First-principles data

## interstitial C near the interface of SiO2 on the polar faces of 4H-SiC, 2.2 Å into the amorphous SiO2 from interface 2, the C face, (000-1), of 4H-SiC against SiO2, bonded to 2 O + 1 Si at charge +2, bonded to 1 O + 2 Si at charge -2
HISS results
remark: one site in one model; a metastable level in HSE06; includes a wider rearrangement of the stack; the same calculation in HSE06 missed its lab check
defect level (+2/+1) above EV of 4H-SiC: 1.11 eV
defect level (+1/0) above EV of 4H-SiC: 0.90 eV